Computed values

compound, symmetry, case, functional, remark, formation energy for EF in the middle of the band gap [eV]
Ga4As3P, P-43m, "Mg_{Ga}, in the growth that favours it most", r²SCAN with HSE06 band edges, -, 0.33
Cd3SeS2, Fdd2, "N_{Se}, in the growth that favours it most", r²SCAN+rVV10 with HSE06 band edges, further charges may be stable, 3.01